Calculations on the etch step Br2(g) → Br (held as an anion, near the surface but with no covalent bond to it) + Br (on a further Si and its neighbour Si), with the surface's Si-Si parted (the first reaction of Br2 near the Si-Si dimer bond of (*Si)2(*SiH)SiBr) on Si(100)-(2×1), with one H on each dimer atom (1.18 nm² cell) with transition-state theory on RPBE//r2SCAN+rVV10 (remark: r2SCAN+rVV10 missed its lab check on barriers; another bond may react more easily) yield a log10 of the elementary-step rate per free surface site in s⁻¹ from the gas at p = 1 Torr and T = 25 °C of -9.3, a log10 of the elementary-step rate per free surface site in s⁻¹ from the gas at p = 1 Torr and T = 250 °C of -4.4 and a log10 of the elementary-step rate per free surface site in s⁻¹ from the gas at p = 1 Torr and T = 600 °C of -1.6.